Within PBEsol, tetragonal Zr₃MoRu₂ [P4/mmm] is found to have a cell volume per atom of 17 Å^3/atom.
trigonal LaPtSbO₆ [P312] was studied in PBEsol, where its cell volume per atom equals 14 Å^3/atom.